amorphous SiO2 with 4.1 OH per nm², (cyclopentadienyl)tris(dimethylamido)hafnium adsorbed on a full inhibitor layer of butyl(dimethylamino)dimethylsilane (bound by SiMe2(nBu)(NMe2) + H* → SiC6H15* + C2H7N; 2.1 per nm²), less one molecule per cell,, 1.45 nm² cell by optB88-vdW//r2SCAN+rVV10 (remark: not checked against measurements; one patch of a glass that a learned potential made; the slab has a lower form) => adsorption energy for molecular (undissociated) adsorption, negative if favorable -1.34 eV
reduced-density amorphous InGaZnO₄ (ρ = 5.53 g cm⁻³), Ga atom (neighbours O at 1.91, 1.92, 1.95, 1.97 and 1.99 Å; nearest metal In at 3.09 Å), defect-free, melt-quenched sample 2 by HSE06 ΔSCF on r2SCAN geometries (remark: not checked against measurements; a learned potential made the glass) => ΔE_B(Ga 2p) with respect to the pristine-film Ga average 0.06 eV